DFT results

Compound & Method & Remark & Activation enthalpy at 298 K (from separated reactants, singlet path) [kJ/mol] \\
\hline
gas-phase reaction between GeCl₄ and SiCl₂ yielding the insertion product GeCl₃SiCl₃ & CCSD(T)//ωB97X-D3(BJ) & the same calculation in ωB97M-V missed its lab check on activation energies; its basis overbinds saddles with such heavy atoms, so the barrier is probably too low & 41.7 \\